Simulation summary

Formula	Space group	Method	Volume [Å³/atom]
TiMn₂CuO₆	#2	r²SCAN	10
Ga₂MgTe₂Cl₂	#156	r²SCAN+rVV10	27